First-principles data

formula  symmetry  system  theory  remark  γ<sub>surf</sub> [J/m2]  experiment
MgCdTe2  P3m1  (11-20) surface, 6.8 Å film  DFT-PBE  doubtful: it includes the strain energy of another functional's geometry  0.26  -
CdO  F-43m  (110) surface, 5.4 Å film  PBE+D3  doubtful: it includes the strain energy of another functional's geometry  0.99  CdO (Fm-3m): mean surface energy = 0.5 J/m² (rough surface enthalpy from heat of dissolution of powder, heat of solution calorimetry)
SnS<sub>2</sub> (stannic sulfide)  Fd-3m, cubic  (001) face, 10.4 Å film  DFT-PBE  doubtful: it includes the strain energy of another functional's geometry  0.36  -
NiPt(11-20) surface  R-3m, rhombohedral  9.5 Å film  MEAM (force field)  -  2.10  -
ordered Rb<sub>0.5</sub>K<sub>0.5</sub>H(11-20) surface  R-3m, rhombohedral  6.2 Å film  PET-OMAD-S (machine-learned potential)  -  0.28  -
GaAl<sub>2</sub>AsSb<sub>2</sub>(100) surface  Imm2, orthorhombic  4.2 Å film  PBE+D3(BJ)  doubtful: it includes the strain energy of another functional's geometry  0.64  -
LiPbOI(010) surface  C2/m, monoclinic  10.1 Å film  r2SCAN+rVV10  doubtful: it includes the strain energy of another functional's geometry  0.33  -
Hg<sub>3</sub>S<sub>2</sub>Te(11-20) surface  P3m1, trigonal  6.4 Å film  DFT (LDA)  -  0.28  -